{"compound": "Gd3Na2InS6", "space_group": "C2/m", "method": "SevenNet-0 (machine-learned potential)", "remark": "without LO-TO splitting", "highest zone-center phonon frequency [cm⁻¹]": 260}
{"compound": "BaZn4La", "space_group": "F-43m", "method": "PET-OMat-S (machine-learned potential)", "remark": "without LO-TO splitting", "highest zone-center phonon frequency [cm⁻¹]": 122}
{"compound": "CoPt2", "space_group": "Immm", "method": "DFT (PBEsol)", "remark": "without LO-TO splitting", "highest zone-center phonon frequency [cm⁻¹]": 198}
{"compound": "La6As2PSb3", "space_group": "C2/m", "method": "r2SCAN meta-GGA", "remark": "without LO-TO splitting", "highest zone-center phonon frequency [cm⁻¹]": 201}